{"formula": "cubic HoRh(110)/cubic CdF2(111) stack", "xc": "r2SCAN+rVV10", "shortest distance across the interface [Å]": 2.20, "interface dipole barrier [eV]": -0.548}
{"formula": "PbPt electrode on ZrO2", "xc": "r2SCAN with HSE06 band edges", "remark": "a learned potential made the glass; doubtful", "hole injection barrier [eV]": 3.67}
{"formula": "cubic ZrN(100)/cubic KF(100) stack", "xc": "r2SCAN+rVV10", "shortest distance across the interface [Å]": 2.35, "interface dipole barrier [eV]": 2.34}
{"formula": "interface of Zn0.1875Cd0.8125Se with Zn0.375Mg0.625Se on Zn0.375Cd0.625Se(001)", "xc": "HSE06 + spin-orbit coupling", "band offset CBM(second layer) − CBM(first layer) [eV]": 0.918, "band offset VBM(first layer) − VBM(second layer) [eV]": 0.460, "calculated Eg(first layer) [eV]": 1.47, "calculated Eg(second layer) [eV]": 2.85}